Simulation summary

Q: What does r²SCAN + spin-orbit coupling give for LiWSbO6 [Pbcn]?
A: The valence-band spin-splitting energy is 0.00 meV, the valence-band linear Rashba/Dresselhaus spin-splitting coefficient is 0.00 eV Å, the conduction-band spin splitting Δ$_c$ is 0.00 meV and the linear spin-splitting coefficient of the conduction band is 0.00 eV Å.

Task: estimate the r²SCAN + spin-orbit coupling result for Ca2CeZrP4 [P2/m].
Answer: valence-band spin-splitting energy 0.00 meV, valence-band linear Rashba/Dresselhaus spin-splitting coefficient 0.00 eV Å, conduction-band spin splitting Δ$_c$ 0.00 meV and linear spin-splitting coefficient of the conduction band 0.00 eV Å

Q: What does r²SCAN + spin-orbit coupling give for GaRhMoO6 [P42nm]?
A: The valence-band spin-splitting energy is 67 meV, the conduction-band spin splitting Δ$_c$ is 5 meV and the linear spin-splitting coefficient of the conduction band is 0.11 eV Å.

Task: estimate the r²SCAN + spin-orbit coupling result for Rb2ThBr4Cl2 [C2/m].
Answer: valence-band spin-splitting energy 0.00 meV, valence-band linear Rashba/Dresselhaus spin-splitting coefficient 0.00 eV Å, conduction-band spin splitting Δ$_c$ 0.00 meV and linear spin-splitting coefficient of the conduction band 0.00 eV Å

Q: What does r²SCAN + spin-orbit coupling give for Sr2AgCuSe2F2 [P-4m2]?
A: The valence-band spin-splitting energy is 0.00 meV and the conduction-band spin splitting Δ$_c$ is 0.00 meV.

Q: What does r²SCAN + spin-orbit coupling give for C2H6ClN5 [P212121]?
A: The valence-band spin-splitting energy is 31 meV and the conduction-band spin splitting Δ$_c$ is 0.00 meV.

Q: What does r²SCAN + spin-orbit coupling give for LiAsSe2 [Cc]?
A: The valence-band spin-splitting energy is 25 meV and the conduction-band spin splitting Δ$_c$ is 20 meV.

Q: What does r²SCAN + spin-orbit coupling give for SbAsS3 [Pnma]?
A: The valence-band spin-splitting energy is 0.00 meV, the valence-band linear Rashba/Dresselhaus spin-splitting coefficient is 0.00 eV Å, the conduction-band spin splitting Δ$_c$ is 0.00 meV and the linear spin-splitting coefficient of the conduction band is 0.00 eV Å.